DFT results

Within RPBE, missing O atom near the interface of amorphous HfO2 with amorphous In2O3 (0.6 Å into the amorphous In2O3 from interface 1, total charge 0, reaction: the O vacancy + H2 → 2 H on its cations) (remark: one path at one site in one model; not checked against measurements) is found to have a forward reaction barrier of 1.21 eV, a reverse barrier of 0.73 eV and a reaction energy (negative = exothermic) of 0.47 eV.
Within r2SCAN meta-GGA, Zn at the (530)[001] Σ17 symmetric tilt GB in bcc Mo (most stable site, one solute atom per 0.87 nm²) is found to have a shortest Zn-Mo distance from the solute of 2.50 angstrom, a net atomic charge of the Zn solute (Bader) of -0.34 e and an atomic volume of the Zn solute (Voronoi) of 15.9 Å3.
gaseous WO(OMe)2⁻ (doublet, anion of: dimethoxooxotungsten) was studied in ωB97X-D3(BJ), where its lowest single-ligand methoxide spin population (Hirshfeld analysis) equals 0.06 and its maximum Hirshfeld spin population on a single methoxide ligand equals 0.07.
Within r²SCAN+rVV10, AlMe2Cl adsorbed on amorphous HfO2 with 6.7 OH per nm² (coverage 0.84 per nm², intact) (remark: one small patch, and a learned potential made the glass) is found to have a surface preparation energy (distortion to the adsorption geometry) of 0.64 eV, a molecular deformation energy on adsorption of 0.61 eV, an interaction energy of adsorbate and substrate frozen in their adsorbed geometries of -3.43 eV and a change in nonlocal dispersion energy on adsorption of -0.33 eV.
Within r2SCAN meta-GGA, S_O-F_i in α-quartz SiO2 (P3221) (charge +1, atom: S with 1 F at 1.63 Å and 2 Si at 2.22 to 2.23 Å, part of the defect) is found to have a ground-state q_Bader(S) of -0.08 e.
The jump of one host Si atom into a neighboring Si vacancy in IrSi (Pnma) (2.71 Å jump with fractional vector -0.36, -0.5, -0.13) was studied in LAK + a wind-force scattering model (remark: the same calculation in r2SCAN missed its lab check; the crystal distorts easily, so it may depend on the cell; may depend on the cell's size; its sign is often wrong in transition metals), where its wind effective valence times resistivity, K, with the current parallel to the atomic jump (negative sign for a wind force along the electron flow) equals 404 micro-ohm cm.
Within r²SCAN+rVV10, zinc- and hafnium-codoped wurtzite AlN, with 16.7% and 16.7% of cation sites occupied, respectively ((0001) film at +3% biaxial strain, one quasi-random Al32Zn8Hf8N48 cell, single domain) (remark: not checked against measurements) is found to have a 33 component of the piezoelectric stress tensor e of 3.04 C/m2, a 31 component of the piezoelectric stress tensor e of -0.49 C/m2, a 15 component of the piezoelectric stress tensor e of -0.11 C/m2 and a piezoelectric stress constant e31,f of a clamped thin film of -2.30 C/m2.
Within r2SCAN meta-GGA, Si diffusing interstitially in corundum (Al2O3) (path: the lowest for long-range travel within one plane, charge 0) (remark: not checked against measurements) is found to have an E_mig of 2.18 eV, a volume of migration, defined as +∂E_m/∂p of -4.2 Å3, a slope of migration energy vs. tensile biaxial strain in the (001) plane of -212 meV/%, a min. dE_m/dε over orientations (uniaxial stress ∥ [100], tensile ε > 0) of -165 meV/% and a (∂E_m/∂ε)_max over orientations, uniaxial stress along [100], tension positive of 27 meV/%.
Within r²SCAN + SOC, Y2Cu2In (P4/mbm) (r2SCAN structure) is found to have an average Fermi velocity of 4.19 ×10⁵ m/s.
Within r2SCAN meta-GGA, cation–anion codoped Pca2₁ HfO2 (Ta on 3.12% of cation sites, N on 1.56% of anion sites) (stress-free, one quasi-random Hf31TaO63N cell, uniform polarization reversal through the tetragonal structure) (remark: not checked against measurements) is found to have a ΔE_sw (switching barrier) of 84.2 meV per formula unit, a ΔE between final and initial polarization states, E_final − E_initial, with dopants kept on their original sites of -0.2 meV per formula unit and a spontaneous polarisation along c, taken as half the switched charge of 52.0 μC/cm².
Within harmonic transition-state theory on optB88-vdW//rev-vdW-DF2, conversion of the ring species cyclo[C(CH2CH3)CH2CH2CH2CH2CH2]* to cyclo[C(CH2CH3)CH2CH2CH2CH2CH]* with release of H* onto Ru(10-11) (remark: the same calculation in rev-vdW-DF2 missed its lab check on barriers) is found to have a base-10 logarithm of the forward reaction rate constant in s⁻¹ at 200 °C of 12.6, a base-10 logarithm of the forward reaction rate constant in s⁻¹ at 300 °C of 12.7, a base-10 logarithm of the forward reaction rate constant in s⁻¹ at 400 °C of 12.8 and a log10 k_b (s⁻¹ per site, unit coverages) at 300 °C of 6.6.
a free pair of neutral oxygen atoms (lowest electronic state found, spin-unrestricted) was studied in scalar-relativistic ωB97M-V (remark: unlike r2SCAN's), where its net unpaired electron count at an internuclear distance of 0.3 Å equals 0.00, its net unpaired electron count at an internuclear distance of 0.35 Å equals 0.00, its net unpaired electron count at an internuclear distance of 0.4 Å equals 0.00, its net unpaired electron count at an internuclear distance of 0.45 Å equals 0.00 and its net unpaired electron count at an internuclear distance of 0.5 Å equals 0.00.
Within LAK on r²SCAN geometries, an In atom (bonded to 6 O; 3.95 Å from the defect) at an O vacancy (charge +2; the missing O was bonded to 3 In and 1 Zn; nearest metals In at 2.1 Å, In at 2.2 Å, Zn at 2.4 Å, In at 2.8 Å and Zn at 3.5 Å) in amorphous In-Ga-Zn oxide (In:Ga:Zn = 1:1:2) (remark: such values missed their lab check, which had only other elements; a learned potential made the glass; includes a lasting rearrangement of the glass) is found to have a QCC C_Q for In-115 of -63 MHz.
an SnS-type monolayer of GeSe (at +2% strain along the zigzag axis with the other axis held, in a form with no polar shift, on the polar form's lattice) was studied in DFT (PBEsol) (remark: not checked against measurements), where its ΔE vs. the polar structure equals 33.84 meV per 4-atom cell.
the Si-N cleavage reaction in silicon nitride wet etching by aqueous HF2⁻ (model cluster Si(NHSiH3)(NH2)2-NHSiH3) (3 further explicit waters, etchant at 1 mol/L, associative path) was studied in LC-ωPBE-D3(BJ)/SMD//B3LYP-D4 (remark: this method missed its lab check), where its ΔG of the reactant complex vs. separated reactants (25 °C) equals 18.8 kJ mol⁻¹, its activation free energy from the separated reactants to the first transition state (Si–F bond formation) at 25 °C equals 32.4 kJ mol⁻¹, its ΔG of the first intermediate (adduct) vs. separated reactants at 25 °C equals -21.2 kJ mol⁻¹, its Gibbs free energy of TS2 (2 H transfers) relative to the separated reactants at 25 °C equals 38.4 kJ mol⁻¹, its relative Gibbs energy of the adduct INT2 (25 °C, separated reactants as zero) equals 36.7 kJ mol⁻¹ and its Gibbs free energy of the third intermediate (adduct) relative to the separated reactants at 25 °C equals 42.5 kJ mol⁻¹.
Within r²SCAN+rVV10 on r²SCAN geometries, interstitial Ru in amorphous HfSiO4 (charge +4, Fermi level at mid-gap, mean over cells' lowest sites) (remark: not checked against measurements; a learned potential made the glass) is found to have a heat of solution relative to bulk Ru of 6.13 eV and a solution energy relative to a free ruthenium atom of -0.54 eV.